rev-vdW-DF2 run on GeSc2SeTe3, two-dimensional crystal (remark: doubtful) finished: ionization potential (IP) = 4.89 eV
r2SCAN+rVV10 run on ordered WS1.5Se0.5, two-dimensional crystal finished: ionization potential (IP) = 5.78 eV
revPBE run on ordered W0.5Mo0.5Te2, two-dimensional crystal finished: ionization potential (IP) = 4.70 eV
PBE run on HfPt2SSe5, sheet, +2% uniaxial strain along a shortest lattice vector (remark: doubtful) finished: ionization potential (IP) = 5.58 eV
TPSS run on indium(I) iodide, two-dimensional crystal finished: ionization potential (IP) = 4.66 eV
r2SCAN run on TiSSe, sheet, on the lattice of ZrSSe finished: ionization potential (IP) = 6.27 eV
HSE06+D3(BJ) run on GeSnS4, sheet, on the lattice of GeSnSe4 finished: ionization potential (IP) = 7.43 eV
optB88-vdW run on MoSSe, two-dimensional crystal (remark: doubtful) finished: ionization potential (IP) = 5.44 eV